Simulation summary

According to detailed balance with unit sticking on rev-vdW-DF2, CH3CCH adsorbate on Al/Cu-terminated θ-phase CuAl2(101) (remark: this method missed its lab check on binding energies) has a log10 of the desorption rate constant in s⁻¹ (200 °C) of -2.5, a log10 of the desorption rate constant in s⁻¹ (300 °C) of 0.9 and a log10 of the desorption rate constant in s⁻¹ (400 °C) of 3.3. According to detailed balance with unit sticking on RPBE//rev-vdW-DF2, AlH2(EtCp) adsorbed on Al/Ru-terminated RuAl(110) (remark: the same calculation in rev-vdW-DF2 missed its lab check on binding energies; an adsorbate's ring lies on the surface, and has nearly left its metal) has a log10 of the desorption rate constant in s⁻¹ (200 °C) of -6.7, a log10 of the desorption rate constant in s⁻¹ (300 °C) of -2.1 and a log10 of the desorption rate constant in s⁻¹ (400 °C) of 1.1. At the detailed balance with unit sticking on rev-vdW-DF2 level, Al(C2H5)2Cl adsorbed on Al-terminated D023-ZrAl3(110) (remark: this method missed its lab check on binding energies; some starts fell apart, so it may be short-lived) shows a log10 of the desorption rate constant in s⁻¹ (200 °C) of 0.9, a log10 of the desorption rate constant in s⁻¹ (300 °C) of 3.8 and a log10 of the desorption rate constant in s⁻¹ (400 °C) of 5.9. According to detailed balance with unit sticking on r²SCAN+rVV10//rev-vdW-DF2, atomic chlorine adsorbed on Al-terminated NiAl(100) (remark: the same calculation in rev-vdW-DF2 missed its lab check on binding energies) has a log10 of the desorption rate constant in s⁻¹ (200 °C) of -32.7, a log10 of the desorption rate constant in s⁻¹ (300 °C) of -24.5 and a log10 of the desorption rate constant in s⁻¹ (400 °C) of -18.8. At the detailed balance with unit sticking on optB88-vdW//rev-vdW-DF2 level, cyclo[CHCHCHCHCHCHCHCH] adsorbed on Al/Cu-terminated η2-CuAl(001) (axes b < c < a) (remark: the same calculation in rev-vdW-DF2 missed its lab check on binding energies) shows a log10 of the desorption rate constant in s⁻¹ (200 °C) of -8.8, a log10 of the desorption rate constant in s⁻¹ (300 °C) of -4.2 and a log10 of the desorption rate constant in s⁻¹ (400 °C) of -1.0.